First-principles data

Compound	System	Method	Remark	Heat of reaction at 298 K (ΔH) [eV]
reaction MoI$_4$(g) + 4/3 NH$_3$(g) → Mo(s) + 2/3 N$_2$(g) + 4 HI(g), per Mo atom deposited	-	CCSD(T) with measured sublimation enthalpies	-	0.70
reaction RhH(PF3)4(g) → Rh(s) + 4 PF3(g) + 1/2 H2(g)	-	CCSD(T) with measured sublimation enthalpies	-	1.89
reaction IrCl(CO)3(g) + 1/2 Zn(C2H5)2(g) → Ir(s) + 1/2 ZnCl2(g) + 1/2 C2H4(g) + 1/2 C2H6(g) + 3 CO(g)	-	ωB97M(2) with measured sublimation enthalpies	the same calculation in ωB97M-V missed its lab check	1.02
the reaction Ru(acac)3(g) + 3/4 AlH3(N(CH3)3)(g) → Ru(s) + 3/4 AlH3(g) + Hacac(g) + 19/4 C2H4(g) + 2 CO2(g) + 3/4 HCN(g)	Hacac: acetylacetone (enol), acac: acetylacetonate	ωB97M(2) with measured sublimation enthalpies	the same calculation in ωB97M-V missed its lab check	4.08